At the PET-OMat-S (machine-learned potential) level, a sheet of NiTe (+3.6% biaxial strain in its plane) shows an E_strain of 13.22 meV per atom and an average in-plane stress σ_2D (+ tensile, − compressive) of 1.732 N/m.

According to DFT-PBE, PZT 50/50 in Amm2 (uniaxial strain ε = +2% along [010]) has an E_strain of 2.209 meV per atom and a uniaxial stress (tension positive) of 2.450 GPa.

At the DFT-PBE level, Sr2ZnMoO6 in Fm-3m (ε_biax = -3% in the (110) plane) shows an E_strain of 19.04 meV per atom and an average in-plane normal stress (+ tensile, − compressive) of -8.029 GPa.

At the DFT (LDA) level, WTi3Se5TeS2 in P3m1 (shear strain of +3% between the [1-100] and [0001] directions) (remark: doubtful: it includes the strain energy of another functional's geometry) shows an E_strain of 0.036 meV per atom.

According to PET-OMAD-S+D3(BJ) (machine-learned potential), BaAlSiH in P3m1 (ε_biax = +1% in the (10-10) plane) has an E_strain of 1.173 meV per atom and an average in-plane normal stress (+ tensile, − compressive) of 0.971 GPa.

At the DFT (r2SCAN) level, a sheet of Sb2Se2Te (+3% biaxial strain in its plane) (remark: doubtful) shows an E_strain of 13.75 meV per atom.

According to DFT (LDA), zinc tin nitride in R3m (ε_biax = +2% in the (0001) plane) has an E_strain of 10.49 meV per atom and an average in-plane normal stress (+ tensile, − compressive) of 6.321 GPa.

At the PET-OMat-S (machine-learned potential) level, Cu2CdSnO4 in P-3m1 (+1.5% biaxial strain in the (0001) plane, other dimensions held) shows an E_strain of 3.517 meV per atom and an average in-plane normal stress (+ tensile, − compressive) of 2.407 GPa.

According to MACE-MPA-0 (machine-learned potential), Mn2CoO3 in Immm (ε_biax = -2.4% in the (001) plane) has an E_strain of 10.70 meV per atom and an average in-plane normal stress (+ tensile, − compressive) of -6.411 GPa.

At the PET-OMat-S+D3(BJ) (machine-learned potential) level, Zn2SSe in P-4m2 (+1.6% biaxial strain in the (110) plane) shows an E_strain of 2.605 meV per atom and an average in-plane normal stress (+ tensile, − compressive) of 1.237 GPa.

At the DFT-PBE level, B1 yttrium nitride (uniaxial strain ε = +1.6% along [110]) shows an E_strain of 3.168 meV per atom and a uniaxial stress (tension positive) of 4.543 GPa.

At the PET-OMat-S (machine-learned potential) level, Ru3NiSi4 in Pm (-3.6% (100) biaxial strain, out-of-plane dimension fixed) shows an E_strain of 53.02 meV per atom and an average in-plane normal stress (+ tensile, − compressive) of -19.46 GPa.